interfacial Th in the Ir(111)/N-TaN(0001) coincidence interface (N-terminated TaN, WC structure type), 1 solute per 1.02 nm², 16:13 surface unit cell match, twist angle 13.9°, TaN strain 2.7% and 2.7% by DFT-r2SCAN (remark: not checked against measurements; an idealized interface, with no sites tried inside the TaN; the fracture surfaces are metastable) => free-surface segregation energy from a substitutional site in bulk Ir (negative if bound) (solute on the Ir fracture surface) -5.57 eV